Task: estimate the r2SCAN+rVV10 result for the band of the bend of CH bonded to two C and Ru (mixed with the C-C stretch of CH bonded to two C and Ru; the 5th highest in wavenumber of 7 such; 2 modes per cell) at the reacting site after the step RuCp2 → Ru(C5H5)* + C5H5* on Ru(0001) with a (2×2) O adlayer at quarter-monolayer coverage in hcp hollows (lateral cell size 1.0 nm²) (remark: such values missed their lab check in r2SCAN+rVV10; the product may have lower forms).
Answer: intensity-weighted band centre (harmonic) 956 cm-1 and harmonic vibrational frequency upon H-to-D isotopic substitution 745 cm-1

Task: estimate the rev-vdW-DF2 result for the band of the Mo-B stretch of B bonded to two Cl and three Mo (mixed with the B-Cl stretch of Cl bonded to B and two Mo; one mode per cell) at the reacting site after the step BCl3 → BCl2* + Cl* on adsorbate-free Mo(110) (lateral cell size 1.1 nm²) (remark: such values missed their lab check in r2SCAN+rVV10; the product may have lower forms).
Answer: wave number (harmonic) 314 cm-1

Q: What does rev-vdW-DF2 give for the band of the C-C stretch of CH2 bonded to C and Si (mixed with the C-C stretch of CH3 bonded to C; rock of CH3 bonded to C; one mode per cell) at the reacting site after the step O-H* + Si(nPr)Cl3 → O-Si(nPr)Cl2* + HCl on hydroxylated (101) face of α-cristobalite SiO2 with 4.9 OH nm⁻² present as single silanols (lateral cell size 1.6 nm²) (remark: such values missed their lab check in r2SCAN+rVV10; the product may have lower forms)?
A: The wave number (harmonic) is 887 cm-1.

Task: estimate the GGA-PBEsol result for the band of the bend of OH bonded to three La (the 3rd highest in wavenumber of 3 such; 2 modes per cell) at the reacting site after the step O-HfCl3* + H2O → O-HfCl2(OH)* + HCl (earlier: HfCl4 binds at O-H and loses Cl as HCl) on hydroxylated hexagonal La2O3(0001) surface with 10.0 OH/nm² (lateral cell size 1.2 nm²) (remark: such values missed their lab check in r2SCAN+rVV10; one of several forms of this termination; the product may have lower forms; less sure, as it couples to atoms that were held).
Answer: intensity-weighted band centre (harmonic) 623 cm-1

Q: What does r²SCAN give for the In_{Ga}–F_{i} pair in hexagonal gallium(III) nitride (charge -1, Cs symmetry, local vibrational mode: the 7th highest of 7 found about its light atoms, in a phonon gap) (remark: its lab check passed, but had no case like this; further local modes may be missing)?
A: The wave number within the harmonic approximation is 374 cm-1.

Task: estimate the HSE06-D3(BJ) result for the band of the O-H stretch of hydrogen-bonded OH bonded to Si (one mode per cell) at the reacting site after the step O-H* + HfCl4 → O-HfCl3* + HCl on β-Si3N4(0001) (OH: 6.0 nm⁻², NH: 6.0 nm⁻²) (lateral cell size 1.5 nm²) (remark: such values missed their lab check in r2SCAN+rVV10; the product may have lower forms).
Answer: wave number (harmonic) 3746 cm-1

Q: What does PBEsol at r2SCAN's lattice give for the Si_{Y}–Zr_{Y} pair in cubic yttrium(III) oxide (No. 206) (charge 0, C1 symmetry, local vibrational mode: the 3rd highest of 3) (remark: its lab check passed, but had no case like this)?
A: The wave number within the harmonic approximation is 671 cm-1.

Q: What does GGA-PBEsol give for the band of the umbrella of CH3 bonded to Si (3 modes per cell) at the reacting site after the step N-H* + SiMe3(NMe2) → N-SiMe3* + HNMe2 on aminated m-HfO2(001) carrying 3.8 μ2-NH2 and 3.8 μ2-OH per nm² (lateral cell size 1.1 nm²) (remark: such values missed their lab check in r2SCAN+rVV10; the product may have lower forms)?
A: The intensity-weighted band centre (harmonic) is 1203 cm-1.